First-principles data

Within DFT (r2SCAN), an arsenic atom occupying a sulfur lattice site (AsS) in SrCu<sub>2</sub>S<sub>2</sub> (#139) (substituted fraction x = 1/10) is found to have a substitution energy E<sub>sub</sub> of 1.8 eV.
A (0001) film of Ti (about 9 Å thick, with Ag for the outermost Ti) was studied in DFT (PBEsol), where its average nearest-neighbor distance equals 2.781 Å, its vertical distance between the top and bottom atoms equals 6.714 Å and its substituent–host nearest-neighbor distance in the film equals 2.824 Å.